Computed values

formula  space group  theory  result
cubic Ti₂ReOs  Fm-3m  DFT (r2SCAN)  nearest neighbours (Ti–Os) 2.68 Å; nearest neighbours (Ti–Re) 2.68 Å
tetragonal La₂Ir₃AgGa₄  P-4m2  DFT (r2SCAN)  absorption of a small sphere in water (400 to 700 nm) 18 μm²/μm³; absorption of a small sphere in water (700 to 1350 nm) 5.8 μm²/μm³
monoclinic MgIn₆Bi  C2/m  DFT (r2SCAN)  mean Bader charge (Mg) 1.44 e; mean Bader charge (In) -0.16 e; mean Bader charge (Bi) -0.49 e
orthorhombic CsPaWO₆  Imma  hybrid DFT (HSE06)  calculated band gap 3.39 eV